formula	system	theory	remark	result
α-aluminium oxide	Zn_Al–F_O center, defect charge +1, electron spin 1/2, point symmetry ~C1	DD-PBE0 on HSE06 geometries	-	net spin on all the Al atoms -0.02 electrons; net spin on all the F atoms 0.00 electrons; net spin on all the O atoms 1.01 electrons; net spin on all the Zn atoms 0.02 electrons
aluminium nitride (AlN)	Si_Al–O_N center, q = +1, S = 1/2, approximate Cs symmetry	HSE06 hybrid DFT	this charge is never the stable one	net spin on all the Al atoms 0.09 electrons; net spin on all the N atoms 0.25 electrons; net spin on all the O atoms 0.16 electrons; net spin on all the Si atoms 0.50 electrons